KNi2Ge2 in I4/mmm | r2SCAN+rVV10 | enthalpy of formation -0.2 eV/atom
NaLiMg2Cl6 in C2/m | r2SCAN+rVV10 | enthalpy of formation -2.2 eV/atom
ordered Mg₀.₂₅Cd₀.₇₅Cl₂ in R3̄m, No. 166 | r2SCAN+rVV10 | enthalpy of formation -1.6 eV/atom
As₄IO₆Rb in P6/mmm, No. 191 | r2SCAN+rVV10 | enthalpy of formation -1.4 eV/atom
BrClFe in P222₁, No. 17 | r2SCAN | enthalpy of formation -0.9 eV/atom
CuAlS2 in P-4m2 | r2SCAN | enthalpy of formation -1.0 eV/atom
rubidium peroxide in Immm, No. 71 | r2SCAN | enthalpy of formation -1.1 eV/atom [experiment: formation enthalpy -472 kJ/mol (298 K)]
intermetallic LaMgPt in P6̄2m, No. 189 | r2SCAN | enthalpy of formation -1.0 eV/atom